First-principles data

a-SiO2 (4.1 OH/nm²), reaction O-[C4H12NSi]* + AlMe3 → O-AlMe2* + [C4H12NSi]Me (AlMe3 = trimethylaluminium) at a full inhibitor layer of bis(dimethylamino)dimethylsilane (bound by SiMe2(NMe2)2 + H* → SiC4H12N* + C2H7N; 2.1 per nm²), cell footprint 1.45 nm² / HSE06-D3(BJ)//r²SCAN+rVV10 (remark: not checked against measurements; one patch of a glass that a learned potential made; the slab has a lower form) / transition-state level, with the zero of energy at the separated reactants 0.73 eV / Ea from the adsorbed state 1.94 eV / reaction energy from the separated reactants to the adsorbed products -1.41 eV